Calculated properties

Q: What does r²SCAN molecular dynamics give for one impact of a neutral 50 eV Ar atom on amorphous SiO2 with 2.1 OSiMe3 and 2.1 OH per nm² (incident along the normal, on a line that passes 1.65 Å from H 1.5 Å above the top and 0.92 Å from O 1.2 Å below the top, slab at 0 K) (remark: not checked against measurements; the slab is thin for this impact; one trajectory, not a mean; a learned potential made the glass)?
A: The exit angle of the transmitted Ar (from the normal) is 21 degrees and the scattering angle of the transmitted Ar (from its incident direction) is 21 degrees.